interstitial hydrogen in amorphous tin zinc oxide (Sn:Zn = 1:2) (mean over samples) was studied in DFT-r2SCAN (remark: a learned potential made the glass; the activation energy is too high, to judge by measurements on In-Ga-Zn oxides), where its percolation threshold energy for long-range hopping above the most stable site, charge state +1 equals 1.16 eV.